Calculated properties

- (10$\bar{1}$0)-oriented hexagonal YMgZn surface (P$\bar{6}$2m), top layer Zn, then Y and, on the other side, top layer Mg, then YMgZn: r2SCAN meta-GGA mean E$_{surf}$ 1.25 J m-2, average of the principal surface stresses (mean of both faces, tension positive) 0.6 N/m
- wurtzite aluminium nitride, Ga$_\text{Al}$–C$_\text{N}$: HSE06 hybrid DFT (remark: C_N–Ga_Al(+5) may not be converged; C_N(+5) may not be converged) binding energy of the complex (positive means attraction) for p-type limit, E$_{F}$ = E$_{v}$ 0.94 eV
- orthorhombic ordered Ga$_{0.5}$Al$_{0.5}$N (Pmc2$_{1}$), N$_\text{i}$: HSE06 hybrid DFT (remark: further charges may be stable) E(3+/2+) - E$_{VBM}$ 0.13 eV, E$_{CBM}$ - E(3+/2+) 4.24 eV, E(2+/+) - E$_{VBM}$ 0.39 eV, E$_{CBM}$ - E(2+/+) 3.98 eV, E(+/0) - E$_{VBM}$ 2.26 eV, E$_{CBM}$ - E(+/0) 2.12 eV
- (100)-oriented orthorhombic Al$_{4}$SnO$_{7}$ surface (Pmn2$_{1}$), top layer AlO, then O, from the bulk band edges: HSE06 hybrid DFT electron affinity 2.3 eV